Simulation summary

Mo growth on Mo(110) by thermal ALD, half-cycle A: MoCl₅, half-cycle B: CH₃CH₂OH, doses: 10 Pa for 2 s then 100 Pa for 10 s, with 5 s purges by a mean-field microkinetic model on RPBE//rev-vdW-DF2 (worse than guessing on published processes) (remark: this model missed its lab check; etching, with solid Mo2C favoured; that may be false, as this functional puts deposition too far uphill; not yet steady; etching may be this functional's error) → net Mo deposition per ALD cycle at 400 °C -0.34 atoms/nm²
thermal ALD of MoSi2 on Si-terminated tetragonal MoSi2(112) from Mo(N(CH3)2)4, then SiH3CH3, doses: 10 Pa for 2 s then 100 Pa for 10 s, with 5 s purges by a mean-field microkinetic model on optB88-vdW//rev-vdW-DF2 (worse than guessing on published processes) (remark: this model missed its lab check; growth from the precursor alone may be false; the model has no sink for the precursor's carbon, so any that stays limits growth; saturation is unsure, as dense layers rebuild the surface; no growth of MoSi2, with solid SiC favoured; that may be false, as this functional puts deposition too far uphill) → net Mo deposition per ALD cycle at 200 °C 0.00 atoms/nm², net Si deposition per ALD cycle at 200 °C 0.00 atoms/nm²
Mo₃Si thermal ALD with alternating MoBr₄ and Si₃H₈ pulses, MoBr₄ first, on Si-terminated Mo₃Si(110), doses: 10 Pa for 2 s then 100 Pa for 10 s, with 5 s purges by a mean-field microkinetic model on RPBE//rev-vdW-DF2 (worse than guessing on published processes) (remark: this model missed its lab check; growth from the precursor alone may be false; some by-products' volatility is assumed; self-limited growth, off the film's composition; the amount may depend on the film's assumed reach) → net Mo deposition per ALD cycle at 200 °C 7.0 atoms/nm², net Si deposition per ALD cycle at 200 °C 14 atoms/nm², net Mo deposition per ALD cycle at 300 °C 8.1 atoms/nm², net Si deposition per ALD cycle at 300 °C 16 atoms/nm², net Mo deposition per ALD cycle at 400 °C 7.0 atoms/nm², net Si deposition per ALD cycle at 400 °C 14 atoms/nm²